Calculated properties

formula	symmetry	case	theory	frequency ω at which the normalized cumulative κ<sub>L</sub> reaches 50% [cm^-1]	frequency ω at which the normalized cumulative κ<sub>L</sub> reaches 90% [cm^-1]
SrCa<sub>2</sub>O<sub>3</sub>	P-3m1	T/K = 600	r2SCAN	87	249
La<sub>2</sub>N<sub>2</sub>Se	C2/c	T/K = 600	r2SCAN	55	205
TlErS<sub>2</sub>	R-3m	T/K = 300	r2SCAN+rVV10	64	130
alpha-SrCr<sub>2</sub>O<sub>4</sub>	-	T/K = 300	r2SCAN+U	110	291
perovskite GdMnO<sub>3</sub>	-	T/K = 300	r2SCAN+U	65	333
K<sub>2</sub>Ta<sub>4</sub>O<sub>11</sub>	R-3c	T/K = 300	r2SCAN	75	326
YbBO3	R-3c	at 600 K	r2SCAN	59	168
BaGd<sub>2</sub>O<sub>4</sub>	Fd-3m	T/K = 300	r2SCAN	40	109
Ag<sub>3</sub>P<sub>11</sub>	Cm	T/K = 300	r2SCAN	29	130
anticotunnite Mg<sub>2</sub>Si	-	T/K = 300	r2SCAN	81	210
MnInAlTe<sub>4</sub>	I-4	T/K = 300	r2SCAN+rVV10	28	55
stillwellite-type PrGeBO<sub>5</sub>	P3<sub>1</sub>	T/K = 300	r2SCAN	58	295